formula, space group, system, theory, remark, result
delafossite copper indium oxide, "R-3m, #166", -, LDA, -, theoretical smallest direct gap 0.842 eV
ordered InP0.5As0.5, "P3m1, #156", -, PET-OMat-S+D3(BJ) (machine-learned potential), without LO-TO splitting, highest zone-center phonon frequency 320 cm⁻¹
PbCdO2, -, "ultrathin sheet, biaxial strain ε∥ = +1%", rev-vdW-DF2, -, "hole mass (harmonic mean over directions) 0.604 m_e; energy relative to the unstrained cell 1.147 meV/atom; mean in-plane stress, positive in tension 0.566 N/m"
WMoO6, -, "sheet, +3% biaxial strain in its plane", HSE06, doubtful, electron affinity 7.95 eV
AlGaSe3, "R-3, #148", -, PBEsol, -, bulk modulus 76 GPa
Mn4CaEuP4, "P2/m, #10", "biaxial ε∥ = -0.8%, (001) plane", PBE, -, longest distance from Ca to its first shell of neighbours 2.908 Å; strain normal to the (001) plane 0.471 %
Al3In3Sc2N8, "Cmm2, #35", -, LDA, -, mean electron effective mass 0.28 electron masses
PbSe, -, sheet, GFN1-xTB (tight binding), -, lowest optical phonon at the zone centre (negative if imaginary) 42.54 cm⁻¹
HfMn3Fe3SiGe5, P2, -0.8% biaxial strain in the (100) plane, PBEsol, -, theoretical band gap 0.00 eV
MnNi3Cs2F12, "R-3m, #166", -, r²SCAN, -, "theoretical gap between filled and empty bands at the mesh's k-points, which can be wider than the band gap (0 if under 0.1 eV) 0.20 eV"
ordered TiGe0.25Si1.75, "C2, #5", -, r²SCAN, -, shortest distance from Si to its first shell of neighbours 2.496 Å; longest distance from Si to its first shell of neighbours 3.233 Å
In4PAs3, R3m, -1.2% uniaxial strain along [11-20], MACE-MPA-0 (machine-learned potential), -, "energy relative to the unstrained cell 0.818 meV/atom; uniaxial stress, positive in tension -0.756 GPa"